According to DFT-PBE, a neutral P-on-Al antisite defect (P_Al) (3-fold site) in Al2NP (P3m1) (36-atom cell) has an average outward breathing displacement of the defect's nearest neighbours of 0.420 angstrom and a maximum host-atom displacement Δr_max of 0.538 angstrom.
According to WC, sodium zinc antimonide (NaZnSb) (P4/nmm) has a DOS within ~0.2 eV of EF of 0.077 states/eV per atom.
According to SevenNet-0 (machine-learned potential), a Pt-for-Fe substitution (Pt_Fe) in B2 CoFe (1 in 16) has a substitution energy E_sub of 0.5 eV.
At the PBE+D3(BJ) level, a neutral Se vacancy (V_Se) (next to 3 Mo) in ordered W0.5Mo0.5Se2 (P-6m2) (24-atom cell) shows an average outward breathing displacement of the defect's nearest neighbours of -0.046 angstrom and a maximum host-atom displacement Δr_max of 0.056 angstrom.
At the PBE+D3(BJ) level, an In-for-Mo substitution (In_Mo) (site 3 of 3) in ordered W0.25Mo0.75S2 (Pmm2) (1 in 6) shows a substitution energy E_sub of 5.6 eV.
At the DFT-PBE level, IrNiGeSi (100) (Pmn2_1) (3.5 Å film) shows a work function Φ of 4.7 eV.
At the DFT-PBE level, Cu2InAl3 (Fmm2) (remark: doubtful: it includes the strain energy of another functional's geometry) shows a formation enthalpy of 0.0 eV/atom.
At the PET-OMAD-S (machine-learned potential) level, a Cu-for-K substitution (Cu_K) (site 4 of 4) in K6Cl5Br (P2/m) (1 in 12) shows a substitution energy E_sub of 3.8 eV.
According to DFT-r2SCAN, an In-for-Pb substitution (In_Pb) in thallium lead iodide (TlPbI3) (Cmcm) (1 in 6) has a lattice constant a of 4.649 angstrom, a b of 15.18 angstrom, a c of 11.86 angstrom, a ⟨dNN⟩ (dopant site, 6-fold coordination) of 3.144 angstrom and a relative change in volume per atom of -1.236 %.
At the DFT-PBE level, HfSiC2 (11-20) (P3m1) (8.2 Å film) shows a conduction band minimum below the vacuum level of 2.9 eV.
At the DFT-PBE level, MoRu (11-20) (P-6m2) (5.5 Å film) (remark: doubtful: it includes the strain energy of another functional's geometry) shows a surface energy per unit area of 2.7 J m-2.
According to DFT-PBE, TiVO4 (100) (I-4m2) (5.6 Å film) (remark: doubtful: it includes the strain energy of another functional's geometry) has a surface energy per unit area of 0.6 J m-2.